B3LYP-D4/C-PCM gives the first transition state in the aqueous cleavage of the B-F bond of [B(OH)2F-F]⁻ by acid hydrolysis with H3O⁺ (3 further explicit waters, etchant at 1 mol/L, dissociative path; at this point: B-F breaks and H transfer) an internuclear distance of the scissile B–F bond to the leaving group of 2.009 Å and an imaginary frequency magnitude of 349 cm⁻¹.
B3LYP-D4/C-PCM predicts that the second transition state in the aqueous cleavage of the B-F bond of [B(OH)3-F]⁻ by water (helped by HF) (3 further explicit waters, etchant at 1 mol/L, dissociative path; at this point: 2 H transfers) has an internuclear distance of the scissile B–F bond to the leaving group of 3.980 Å and an imaginary frequency magnitude of 849 cm⁻¹.
PBE0-D3(BJ) predicts that gaseous BF3(PMe3) has a B-F bond distance, center to ligand of 1.376 Å, a B-P bond distance, center to ligand of 2.059 Å, an IAO charge on the central B of 0.71 e and a QTAIM charge on the central B of 2.31 e.
B3LYP-D4/C-PCM predicts that the intermediate in the aqueous cleavage of the B-F bond of [B(OH)2F-F]⁻ by acid hydrolysis with H3O⁺ (3 further explicit waters, etchant at 1 mol/L, dissociative path; at this point: with the bond broken and nothing in its place) has an internuclear distance of the scissile B–F bond to the leaving group of 4.676 Å.